[DFT-r2SCAN] triclinic MgIn14TcO24 in P1: ρ_calc = 6.83 g/cm3, energy relative to competing phases = 13 meV per atom, cohesive energy of the solid = 4.62 eV per atom
[r2SCAN+rVV10] monoclinic CsSbS2 in C2/c: ρ_calc = 3.73 g/cm3, energy relative to competing phases = 27 meV per atom, cohesive energy of the solid = 3.30 eV per atom
[HSEsol] monoclinic Ag4MgCd8In3Se15I in Pm: ρ_calc = 5.60 g/cm3, energy relative to competing phases = 27 meV per atom
[DFT-r2SCAN] HfTaPd6 in P63/mmc: ρ_calc = 13.37 g/cm3, energy relative to competing phases = 29 meV per atom, cohesive energy of the solid = 5.52 eV per atom, electronic DOS g(E_F) = 0.30 per eV per atom